At the r2SCAN meta-GGA level, the (001) surface plane of CdSb in Pbca (8.7-Å-thick slab) shows an E<sub>vac</sub> − E<sub>CBM</sub> of 3.71 eV.
At the DFT (PBEsol) level, the (110) surface plane of zinc-blende Sn<sub>0.5</sub>Ge<sub>0.5</sub> (film thickness: 11.0 Å, termination: H) shows an E<sub>vac</sub> − E<sub>CBM</sub> of 4.13 eV.
At the DFT (PBE) level, the (11-20) surface plane of AlBN<sub>2</sub> in P3m1 (4.3-Å-thick slab) shows an E<sub>vac</sub> − E<sub>CBM</sub> of 3.35 eV.
At the HSEsol level, a sheet of InBr3 shows an E<sub>vac</sub> − E<sub>CBM</sub> of 3.95 eV.
According to DFT-LDA, the (11-20) surface plane of ordered In<sub>0.5</sub>Ga<sub>0.5</sub>As<sub>0.5</sub>Sb<sub>0.5</sub> in R3m (6.4-Å-thick slab) has an E<sub>vac</sub> − E<sub>CBM</sub> of 4.97 eV.
At the RPBE level, the (010) surface of PbSO3 in P21/m (8.0 Å film) shows an E<sub>vac</sub> − E<sub>CBM</sub> of 3.12 eV.
At the HSEsol level, the (100) surface plane of ordered Mg<sub>0.4</sub>Cd<sub>0.2</sub>Hg<sub>0.4</sub>S in I-4m2 (6.1-Å-thick slab) (remark: doubtful: the cells may differ in a second way, such as a distortion that only some of them made, so their differences needn't come from the stated change) shows an E<sub>vac</sub> − E<sub>CBM</sub> of 3.89 eV.
According to DFT (PBE), the Zn<sub>Ga</sub> defect in a sheet of ordered In<sub>0.5</sub>Ga<sub>0.5</sub>S<sub>0.5</sub>Se<sub>0.5</sub> (1 out of 9) (remark: doubtful) has an E<sub>vac</sub> − E<sub>CBM</sub> of 5.66 eV.
According to PBE+D3(BJ), the (11-20) surface plane of AsGa<sub>3</sub>PSb in P3m1 (8.1-Å-thick slab) has an E<sub>vac</sub> − E<sub>CBM</sub> of 3.84 eV.
At the PBE+D3 level, the (010) surface plane of ordered Mg<sub>0.25</sub>Zn<sub>0.75</sub>S<sub>0.75</sub>Se<sub>0.25</sub> in Cm (3.9-Å-thick slab) shows an E<sub>vac</sub> − E<sub>CBM</sub> of 2.81 eV.
According to DFT (PBE), the (010) surface plane of ILiOPb in C2/m (10.1-Å-thick slab) has an E<sub>vac</sub> − E<sub>CBM</sub> of 3.07 eV.
At the HSE06 hybrid DFT level, the (010) surface of Li2AgCl3 in Immm (10.5 Å film) shows an E<sub>vac</sub> − E<sub>CBM</sub> of 2.20 eV.
According to HSE06 hybrid DFT, the (10-10) surface plane of CdS in P6<sub>3</sub>mc (3.6-Å-thick slab) has an E<sub>vac</sub> − E<sub>CBM</sub> of 3.49 eV. In experiments on CdS (wurtzite, P63mc), the electron affinity is 4.73 eV.
At the DFT-LDA level, a nanosheet of C<sub>2</sub>PV (remark: doubtful) shows an E<sub>vac</sub> − E<sub>CBM</sub> of 6.23 eV.
At the WC level, the (010) surface plane of marcasite-type OsP<sub>2</sub> (8.8-Å-thick slab) shows an E<sub>vac</sub> − E<sub>CBM</sub> of 5.16 eV.
According to DFT (PBE), the (10-10) surface plane of ordered ZnS<sub>0.5</sub>Se<sub>0.5</sub> in P6<sub>3</sub>mc (6.8-Å-thick slab) has an E<sub>vac</sub> − E<sub>CBM</sub> of 4.07 eV.
According to DFT (PBE), the (11-20) surface plane of Ge<sub>3</sub>Si<sub>2</sub>Sn in P3m1 (film thickness: 6.1 Å, termination: H) has an E<sub>vac</sub> − E<sub>CBM</sub> of 3.38 eV.
At the rSCAN level, the (010) surface plane of In<sub>3</sub>P<sub>2</sub>Sb in Imm2 (19.3-Å-thick slab) shows an E<sub>vac</sub> − E<sub>CBM</sub> of 4.23 eV.
At the r²SCAN+D3(BJ) level, a nanosheet of BiSbTe<sub>3</sub> in P2/m (1 monolayer) shows an E<sub>vac</sub> − E<sub>CBM</sub> of 4.26 eV.
According to DFT-LDA, the (100) surface plane of ordered Hg<sub>0.8</sub>Zn<sub>0.2</sub>Te in Imm2 (6.7-Å-thick slab) has an E<sub>vac</sub> − E<sub>CBM</sub> of 4.17 eV.
At the PBE0 level, the (11-20) surface of InScZnO4 in R3m (8.5 Å film) shows an E<sub>vac</sub> − E<sub>CBM</sub> of 2.52 eV.
According to r2SCAN meta-GGA, a sheet of W4SeS7 in R3m (2 layers) (remark: doubtful) has an E<sub>vac</sub> − E<sub>CBM</sub> of 4.07 eV.
At the DFT (PBE) level, the (11-20) surface plane of F<sub>4</sub>KLu in R-3m (3.9-Å-thick slab) shows an E<sub>vac</sub> − E<sub>CBM</sub> of 1.33 eV.
At the revPBE level, the (100) surface of GaPSe4 in I-4 (9.0 Å film) shows an E<sub>vac</sub> − E<sub>CBM</sub> of 4.15 eV.